HSE06 run on titanium vanadium antimonide (TiV5Sb2) (space group #115), neutral H_i defect, 32-atom simulation cell finished: density of states within about 0.4 eV of the Fermi energy = 0.538 states/eV per atom
HSE06 run on SrPtAl2 intermetallic (space group #166), neutral B_i defect, 32-atom simulation cell finished: density of states within about 0.4 eV of the Fermi energy = 0.345 states/eV per atom
r2SCAN run on lanthanum nickel manganese germanide (La2Ni3MnGe4) (space group #115), As_Ge defect (site 1 of 3), sublattice concentration 1/16 finished: density of states within about 0.4 eV of the Fermi energy = 0.531 states/eV per atom, spin polarisation near the Fermi level = 3.92 %, total magnetic moment per cell = 14.05 Bohr magnetons, max. atomic spin moment ms = 3.807 Bohr magnetons
HSE06 run on niobium monoxide (NbO) (space group #221), Li_Nb defect, dopant: Li, 8.33% finished: density of states within about 0.4 eV of the Fermi energy = 0.222 states/eV per atom
PBEsol run on MnRh4AuGa2 intermetallic (space group #123) finished: density of states within about 0.4 eV of the Fermi energy = 0.706 states/eV per atom, spin polarisation near the Fermi level = 35.34 %, max. atomic spin moment ms = 2.888 Bohr magnetons
MS-PBEl run on titanium tantalum antimonide (Ti2TaSb) (space group #131), Nb_Ta defect, sublattice concentration 1/8 finished: density of states within about 0.4 eV of the Fermi energy = 1.244 states/eV per atom
PBEsol run on Heusler MnFe2Al (space group #225), Ni_Mn defect, sublattice concentration 1/8 (remark: not the ground state) finished: density of states within about 0.4 eV of the Fermi energy = 1.000 states/eV per atom, spin polarisation near the Fermi level = 56.18 %, total magnetic moment per cell = 15.14 Bohr magnetons, max. atomic spin moment ms = 2.165 Bohr magnetons
LDA run on GeSi6C (space group #25) finished: density of states within about 0.4 eV of the Fermi energy = 0.073 states/eV per atom
LDA run on 6R-tantalum disulfide (space group #160) finished: density of states within about 0.4 eV of the Fermi energy = 0.524 states/eV per atom
HSE06 run on Zr4NiGa (space group P4/mcc) finished: density of states within about 0.4 eV of the Fermi energy = 0.898 states/eV per atom
OFR2 run on GeSi8C (space group #44), P_Si defect (site 5 of 8), sublattice concentration 1/40 finished: density of states within about 0.4 eV of the Fermi energy = 0.133 states/eV per atom
r2SCAN run on Ti2Ta2Ru3Cu intermetallic (space group #160), Pt_Cu defect, sublattice concentration 1/4 finished: density of states within about 0.4 eV of the Fermi energy = 0.703 states/eV per atom
HSE12s run on vanadium molybdenum antimonide (VMoSb4) (space group #8) finished: density of states within about 0.4 eV of the Fermi energy = 0.306 states/eV per atom
r2SCAN run on CsCl-type CaPd (space group Pm-3m), neutral N interstitial, 32-atom cell finished: density of states within about 0.4 eV of the Fermi energy = 0.335 states/eV per atom
PBEsol run on La5Pb3Sb (space group P63/mcm), neutral Sb vacancy, 36-atom cell finished: density of states within about 0.4 eV of the Fermi energy = 1.000 states/eV per atom
vdW-DF-cx run on PdAu5 intermetallic (space group #10) finished: density of states within about 0.4 eV of the Fermi energy = 0.291 states/eV per atom